Simulation summary

Formula, Symmetry, Case, Theory, Result
NH4Sn(SO4)F, No. 14, Mössbauer hyperfine parameters of 119Sn, r2SCAN+rVV10, isomer shift against CaSnO3 or SnO2 (Sn) 3.49 mm/s; quadrupole splitting (Sn) 2.10 mm/s; field gradient Vzz (Sn) -25.3 ×10²¹ V/m²; field gradient's asymmetry (Sn) 0.11
NdMgSn, No. 139, Mössbauer hyperfine parameters of 119Sn, DFT-r2SCAN, isomer shift against CaSnO3 or SnO2 (Sn) 1.90 mm/s; quadrupole splitting (Sn) -0.57 mm/s; field gradient Vzz (Sn) 6.89 ×10²¹ V/m²; field gradient's asymmetry (Sn) 0.00
HgSn2I4, R-3m, 119Sn Mössbauer spectrum, r2SCAN+rVV10, isomer shift against CaSnO3 or SnO2 (Sn) 4.04 mm/s; quadrupole splitting (Sn) -0.05 mm/s; field gradient Vzz (Sn) 0.63 ×10²¹ V/m²; field gradient's asymmetry (Sn) 0.00
Mg3Ni2Sn, Fd-3m, 119Sn Mössbauer spectrum, DFT-r2SCAN, isomer shift against CaSnO3 or SnO2 (Sn) 1.59 mm/s; quadrupole splitting (Sn) 1.18 mm/s; field gradient Vzz (Sn) -14.3 ×10²¹ V/m²; field gradient's asymmetry (Sn) 0.00
BaSn3, No. 194, Mössbauer hyperfine parameters of 119Sn, DFT-r2SCAN, isomer shift against CaSnO3 or SnO2 (Sn) 2.46 mm/s; quadrupole splitting (Sn) -0.65 mm/s; field gradient Vzz (Sn) 7.81 ×10²¹ V/m²; field gradient's asymmetry (Sn) 0.16
TmPtSn, P-62m, 119Sn Mössbauer spectrum, DFT-r2SCAN, isomer shift against CaSnO3 or SnO2 (Sn) 1.59 mm/s; quadrupole splitting (Sn) -0.64 mm/s; field gradient Vzz (Sn) 7.24 ×10²¹ V/m²; field gradient's asymmetry (Sn) 0.68
La5Sn2Si, No. 55, Mössbauer hyperfine parameters of 119Sn, DFT-r2SCAN, isomer shift against CaSnO3 or SnO2 (Sn) 1.85 mm/s; quadrupole splitting (Sn) -0.39 mm/s; field gradient Vzz (Sn) 4.45 ×10²¹ V/m²; field gradient's asymmetry (Sn) 0.64
Cs2SnAsH, No. 11, Mössbauer hyperfine parameters of 119Sn, r2SCAN+rVV10, isomer shift against CaSnO3 or SnO2 (Sn) 2.20 mm/s; quadrupole splitting (Sn) 1.47 mm/s; field gradient Vzz (Sn) -17.7 ×10²¹ V/m²; field gradient's asymmetry (Sn) 0.12
Sc3Pd3In2Sn, No. 38, Mössbauer hyperfine parameters of 119Sn, DFT-r2SCAN, isomer shift against CaSnO3 or SnO2 (Sn) 1.67 mm/s; quadrupole splitting (Sn) -1.10 mm/s; field gradient Vzz (Sn) 12.9 ×10²¹ V/m²; field gradient's asymmetry (Sn) 0.40
Sr2Rh2Sn, No. 43, Mössbauer hyperfine parameters of 119Sn, DFT-r2SCAN, isomer shift against CaSnO3 or SnO2 (Sn) 1.74 mm/s; quadrupole splitting (Sn) 1.23 mm/s; field gradient Vzz (Sn) -14.9 ×10²¹ V/m²; field gradient's asymmetry (Sn) 0.02
U3Cu3Sn4, No. 220, Mössbauer hyperfine parameters of 119Sn, DFT-r2SCAN, isomer shift against CaSnO3 or SnO2 (Sn) 1.85 mm/s
AuCu3-type PrSn3, -, Mössbauer hyperfine parameters of 119Sn, DFT-r2SCAN, isomer shift against CaSnO3 or SnO2 (Sn) 2.50 mm/s; quadrupole splitting (Sn) -1.34 mm/s; field gradient Vzz (Sn) 16.1 ×10²¹ V/m²; field gradient's asymmetry (Sn) 0.00
In4GaSn, P4/mmm, 119Sn Mössbauer spectrum, DFT-r2SCAN, isomer shift against CaSnO3 or SnO2 (Sn) 2.81 mm/s; quadrupole splitting (Sn) -0.13 mm/s; field gradient Vzz (Sn) 1.61 ×10²¹ V/m²; field gradient's asymmetry (Sn) 0.00
Sn(NH2)2F2, No. 12, Mössbauer hyperfine parameters of 119Sn, r2SCAN+rVV10, isomer shift against CaSnO3 or SnO2 (Sn) 0.26 mm/s; quadrupole splitting (Sn) -1.19 mm/s; field gradient Vzz (Sn) 14.2 ×10²¹ V/m²; field gradient's asymmetry (Sn) 0.22
Ba2MnSnO6, No. 225, Mössbauer hyperfine parameters of 119Sn, DFT-r2SCAN, isomer shift against CaSnO3 or SnO2 (Sn) 0.08 mm/s; quadrupole splitting (Sn) 0.00 mm/s; field gradient Vzz (Sn) 0.012 ×10²¹ V/m²; field gradient's asymmetry (Sn) 0.00
Sr3FeSn2O9, P-3m1, 119Sn Mössbauer spectrum, DFT-r2SCAN, isomer shift against CaSnO3 or SnO2 (Sn) 0.05 mm/s; quadrupole splitting (Sn) 0.11 mm/s; field gradient Vzz (Sn) -1.37 ×10²¹ V/m²; field gradient's asymmetry (Sn) 0.00